Calculated properties

ClCuFH (space group R3m) / PBE+D3(BJ) / calculated smallest direct gap: 1.135 eV
AlIn2GaTe4 (space group I222) / PET-OMAD-S (machine-learned potential) / highest zone-centre vibration of the computed cell: 198.0 cm⁻¹
Sc2O3 (space group P-3m1), (0001) surface, 16.7 Å film / r²SCAN / surface energy: 0.64 J/m²
ordered HfSnSe1.5S0.5Te2, two-dimensional crystal / GGA-PBE / work function: 5.49 eV
Cd6S5Te (space group P1) / BLYP+D3 / volume: 27.1 Å³ per atom
HfN3TiZr (11-20) (space group P3m1), film 7.8 angstroms in thickness / GGA-PBEsol / surface energy: 2.94 J/m²
ordered Mg0.25Zn0.75F2 (space group Immm) / PET-MAD-S 1.6+D3(BJ) (machine-learned potential) / bulk modulus: 113 GPa
ordered Al0.25Ga0.75As0.25P0.75 (space group R3m), point defect V_{Ga} (q = 0), 32-atom simulation cell / GGA-PBEsol / mean outward shift of the defect site's first shell of neighbours: -0.161 Å / largest shift of a host atom: 0.369 Å
CSi7 (space group P-43m), point defect N_{Si} (next to 1 C), 1 out of 28 / r²SCAN (remark: doubtful) / density of states within about 0.4 eV of the Fermi level: 0.119 states/eV per atom
CaI8Pb3 (space group P-3m1) / PBEsol+D3(BJ) / formation energy: -1.50 eV per atom
Al5PAs4 (space group R3m), (11-20) surface, 4.0 Å film / HSE / electron affinity: 3.48 eV
GeSe2 (110) (space group I-42d), film 8.6 angstroms in thickness / GGA-PBE / electron affinity: 4.62 eV
ordered AlP0.2As0.6Sb0.2 (space group Imm2) / GGA-PBE (remark: doubtful) / static dielectric constant: 11.9
Bi3Se4 (space group R-3m), point defect As_{Bi} (site 1 of 2), 1 out of 12 / r2SCAN+rVV10 (remark: doubtful: it includes the strain energy of another functional's geometry) / substitution energy: 0.95 eV
NbPdS6Ta (space group Cm), two-dimensional crystal, 2-layer / rev-vdW-DF2 / work function: 5.78 eV
AlIn6 (space group C2/m) / GGA-PBE / lowest optical phonon at the zone centre (negative if imaginary): 26.92 cm⁻¹
orthorhombic NiGe (space group Pnma), (010) surface, 3.5 Å film / GGA-PBE / work function: 4.84 eV
AgInTe2 (100) (space group P-42_1m), film 7.3 angstroms in thickness / GGA-PBE / electron affinity: 4.31 eV
ordered HfS0.5Se1.5 (space group C2/m), two-dimensional crystal, 1 ML / r²SCAN / ionization potential: 5.93 eV
ordered PtPdGe0.5Si1.5 (space group Pm), point defect Ga_{Si} (site 2 of 3), dopant: Ga, 8.33% / r2SCAN+rVV10 / density of states within about 0.4 eV of the Fermi level: 0.245 states/eV per atom
ordered Sc0.6In0.2Al0.2N (010) (space group Cm), film 8.9 angstroms in thickness / GGA-PBEsol / electron affinity: 2.60 eV
Ba3MgNb2O9 (space group P-3m1) / HSE / calculated widest gap near the Fermi level: 4.234 eV / calculated gap between filled and empty levels: 4.234 eV
Sn2H, sheet / GGA-PBE / ionization potential: 4.58 eV
LiGaAsI (space group R3m), (11-20) surface, 6.2 Å film / PBE+D3 / electron affinity: 4.12 eV